Calculated properties

Task: estimate the DFT-r2SCAN result for ruthenium containing dissolved copper.
Answer: slope of the stacking-fault energy -34.320 mJ/m² per at.%, stacking-fault energy of the pure metal 702.062 mJ/m² and volume added per dissolved atom -1.188 Å³

Task: estimate the DFT-r2SCAN result for Sb in Ru.
Answer: slope of the stacking-fault energy -41.805 mJ/m² per at.%, stacking-fault energy of the pure metal 702.062 mJ/m² and volume added per dissolved atom 5.921 Å³

Task: estimate the DFT-r2SCAN result for ruthenium containing dissolved calcium.
Answer: slope of the stacking-fault energy -51.676 mJ/m² per at.%, stacking-fault energy of the pure metal 702.062 mJ/m² and volume added per dissolved atom 8.000 Å³

Task: estimate the DFT-r2SCAN result for gold containing dissolved cadmium.
Answer: slope of the stacking-fault energy -2.117 mJ/m² per at.%, stacking-fault energy of the pure metal 32.428 mJ/m² and volume added per dissolved atom 1.862 Å³

Task: estimate the DFT-r2SCAN result for ruthenium containing dissolved yttrium.
Answer: slope of the stacking-fault energy -43.984 mJ/m² per at.%, stacking-fault energy of the pure metal 702.062 mJ/m² and volume added per dissolved atom 9.905 Å³

Task: estimate the DFT-r2SCAN result for silver containing dissolved tungsten.
Answer: slope of the stacking-fault energy 1.643 mJ/m² per at.%, stacking-fault energy of the pure metal 18.212 mJ/m² and volume added per dissolved atom -0.340 Å³

Task: estimate the DFT-r2SCAN result for Mo in Ag.
Answer: slope of the stacking-fault energy 0.958 mJ/m² per at.%, stacking-fault energy of the pure metal 18.212 mJ/m² and volume added per dissolved atom 1.727 Å³

Task: estimate the DFT-r2SCAN result for ruthenium containing dissolved iridium.
Answer: slope of the stacking-fault energy -4.261 mJ/m² per at.%, stacking-fault energy of the pure metal 702.062 mJ/m² and volume added per dissolved atom 0.677 Å³

Q: What does DFT-r2SCAN give for Sb in Ti?
A: The slope of the stacking-fault energy is -34.888 mJ/m² per at.%, the stacking-fault energy of the pure metal is 349.498 mJ/m² and the volume added per dissolved atom is 2.663 Å³.

Task: estimate the DFT-r2SCAN result for Re in Au.
Answer: slope of the stacking-fault energy 4.826 mJ/m² per at.%, stacking-fault energy of the pure metal 32.428 mJ/m² and volume added per dissolved atom -1.558 Å³

Task: estimate the DFT-r2SCAN result for copper containing dissolved vanadium.
Answer: slope of the stacking-fault energy 0.309 mJ/m² per at.%, stacking-fault energy of the pure metal 51.074 mJ/m² and volume added per dissolved atom 3.911 Å³

Q: What does DFT-r2SCAN give for gold containing dissolved magnesium?
A: The slope of the stacking-fault energy is -0.669 mJ/m² per at.%, the stacking-fault energy of the pure metal is 32.428 mJ/m² and the volume added per dissolved atom is -0.884 Å³.

Task: estimate the DFT-r2SCAN result for P in Ru.
Answer: slope of the stacking-fault energy -47.638 mJ/m² per at.%, stacking-fault energy of the pure metal 702.062 mJ/m² and volume added per dissolved atom -1.384 Å³